Calculated properties

Pb₃HfTiMnO₉ (P3m1); r²SCAN; direction-averaged hole mass m_h (harmonic mean) 0.480 m_0; maximum atom-resolved spin moment 2.764 μ_B
CsKTeSe (P3m1), uniaxial strain ε = +1.2% along [112̄0]; LDA (remark: doubtful); direction-averaged hole mass m_h (harmonic mean) 1.268 m_0
SrHfGe₂O₆ (F4̄3m), at the lattice parameters of SrHfPb₂O₆; LDA (remark: doubtful); direction-averaged hole mass m_h (harmonic mean) 1.435 m_0
C₁₁H₁₂FIN₄O₃ (P1), P = 2 GPa; r2SCAN+D3(BJ) (remark: doubtful); direction-averaged hole mass m_h (harmonic mean) 1.916 m_0
C4H9Cl2F3O3PTeSb (P21/c); optB88-vdW; direction-averaged hole mass m_h (harmonic mean) 3.989 m_0
15R-SiC, uniaxial strain ε = +0.8% along [11̄00]; PBEsol; direction-averaged hole mass m_h (harmonic mean) 0.616 m_0; strain energy 0.939 meV/atom; uniaxial stress σ (positive in tension) 3.688 GPa [experiment: unstrained SiC (α, P63mc): hole mass = 1 m_e (weighted average)]
Al₃GaSe₆ (Cm), biaxial ε_∥ = -1.5%, (001) plane; r²SCAN; direction-averaged hole mass m_h (harmonic mean) 0.506 m_0; strain energy 2.896 meV/atom; mean biaxial stress (tension positive) -1.077 GPa
InGa₄P₂As₃ (Imm2); LDA; direction-averaged hole mass m_h (harmonic mean) 0.088 m_0